Calculated properties

alpha-alumina [R-3c], hydrogen–fluorine complex (H_i–F_O), C1 geometry, q = 0 by RPBE at r2SCAN's lattice -> average H–Al bond length (2 bonds of the defect H, 80-site supercell, single k-point) 1.764 Å, shortest defect bond length d_F-Al from a single-k-point calculation in the 80-site supercell 1.787 Å
wurtzite aluminum nitride, hydrogen–scandium complex (H_i–Sc_Al), Cs-symmetric defect, net charge -1 by HSE06 at r2SCAN's lattice -> mean H–Al distance (defect H to 2 Al neighbours) 1.786 Å
cubic aluminum arsenide, hydrogen interstitial, defect charge -1, point group C2v by RPBE at r2SCAN's lattice (remark: the cell may be too small) -> average H–Al bond length (2 bonds of the defect H, 64-site supercell, single k-point) 1.879 Å